Calculated properties

When indium tantalate [Cmmm] (cell parameters taken from GaTaO4) is calculated with HSE06, the frequency of the lowest Γ-point optical mode (negative values denote imaginary frequencies) is -132.7 1/cm.

When Ta2Pb [I4/mmm] (biaxial ε_∥ = -1.2%, (110) plane) is calculated with MACE-MPA-0 (machine-learned potential), the frequency of the lowest Γ-point optical mode (negative values denote imaginary frequencies) is 104.5 1/cm.

We ran PET-OMat-S (machine-learned potential) on Ti2GaSn [I-4m2] and found that its frequency of the lowest Γ-point optical mode (negative values denote imaginary frequencies) is 121.9 1/cm.

When Sr2RuTlO6 [Fm-3m] is calculated with r2SCAN (remark: not the ground state), the frequency of the lowest Γ-point optical mode (negative values denote imaginary frequencies) is -198.3 1/cm.

When Co3CuN [Pm-3m] is calculated with PBEsol, the frequency of the lowest Γ-point optical mode (negative values denote imaginary frequencies) is 144.7 1/cm.

We ran PBEsol on Cu4Sn2Se3STe2 [P1] and found that its frequency of the lowest Γ-point optical mode (negative values denote imaginary frequencies) is 33.50 1/cm.

When Be2Sn2P3As [C2] is calculated with r2SCAN, the frequency of the lowest Γ-point optical mode (negative values denote imaginary frequencies) is 99.19 1/cm.

We ran PET-OMat-S (machine-learned potential) on MgYAlSi2 [P3m1] and found that its frequency of the lowest Γ-point optical mode (negative values denote imaginary frequencies) is 148.7 1/cm.

When Ba2ZnAl [P4/mmm] is calculated with PBEsol, the frequency of the lowest Γ-point optical mode (negative values denote imaginary frequencies) is -28.29 1/cm.

We ran PET-OMat-S (machine-learned potential) on Cs2TiF4Cl2 [C2/m] (at a pressure of 1 GPa) and found that its frequency of the lowest Γ-point optical mode (negative values denote imaginary frequencies) is 11.53 1/cm.

We ran HSE06 on Au3Cu5 [Cmmm] and found that its frequency of the lowest Γ-point optical mode (negative values denote imaginary frequencies) is 66.31 1/cm.

We ran HSE06 on FeSi2 [Fm-3m] (+1.2% biaxial strain in the (001) plane) and found that its frequency of the lowest Γ-point optical mode (negative values denote imaginary frequencies) is 268.1 1/cm.

When LuO2 [P-1] is calculated with r2SCAN, the frequency of the lowest Γ-point optical mode (negative values denote imaginary frequencies) is 64.61 1/cm.

We ran PBEsol on SnSi4Ge5 [R3m] and found that its frequency of the lowest Γ-point optical mode (negative values denote imaginary frequencies) is 41.55 1/cm.

When GaIn4As5 [Cm] is calculated with PET-MAD-S 1.6 (machine-learned potential), the frequency of the lowest Γ-point optical mode (negative values denote imaginary frequencies) is 51.05 1/cm.

We ran PBEsol on Y2Se3 [R-3c] and found that its frequency of the lowest Γ-point optical mode (negative values denote imaginary frequencies) is 52.30 1/cm, its mean high-frequency relative permittivity is 7.445, its lattice thermal conductivity at 300 K, averaged over x, y and z is 2.796 W/(m·K), its in-plane (⊥ c) lattice thermal conductivity at 300 K is 2.360 W/(m·K), its lattice thermal conductivity in the c direction at 300 K is 3.668 W/(m·K) and its orientation-averaged phonon thermal conductivity at 300 K for isotopically pure material is 2.820 W/(m·K).

When ScNi2Ge2 [I4/mmm] is calculated with SevenNet-0 (machine-learned potential), the frequency of the lowest Γ-point optical mode (negative values denote imaginary frequencies) is 64.22 1/cm.

When Zn7S3Te4 [Imm2] (+3% shear strain between [001] and [100]) is calculated with HSE06, the frequency of the lowest Γ-point optical mode (negative values denote imaginary frequencies) is 37.86 1/cm.

We ran PBEsol on Cr2FeAl [Pmmm] ((001) plane strained biaxially by +2.4%, remaining dimensions unchanged) (remark: doubtful) and found that its frequency of the lowest Γ-point optical mode (negative values denote imaginary frequencies) is 133.0 1/cm.

When ZrSi2C3 [Imm2] ([010] axis strained uniaxially by -3%) is calculated with r2SCAN, the frequency of the lowest Γ-point optical mode (negative values denote imaginary frequencies) is 170.1 1/cm.

We ran PET-MAD-S 1.6 (machine-learned potential) on Nb2W3Mo4 [P-3m1] and found that its frequency of the lowest Γ-point optical mode (negative values denote imaginary frequencies) is 100.8 1/cm.

When Cd3Zn3SeTe5 [P3m1] (at a pressure of 1.5 GPa) is calculated with PBEsol, the frequency of the lowest Γ-point optical mode (negative values denote imaginary frequencies) is 18.29 1/cm.

When Hf2PtS4Se2 [P3m1] is calculated with rVV10, the frequency of the lowest Γ-point optical mode (negative values denote imaginary frequencies) is 20.67 1/cm.

We ran r2SCAN on post-perovskite MgGeO3 [Cmcm] (+1% biaxial strain in the (100) plane, other dimensions held) and found that its frequency of the lowest Γ-point optical mode (negative values denote imaginary frequencies) is 105.2 1/cm, its mean high-frequency relative permittivity is 3.669 and its directionally averaged long-wavelength refractive index is 1.915. As measured, unstrained MgGeO3 (phase not stated) has a refractive index of 1.755 (at 589 nm, middle principal value).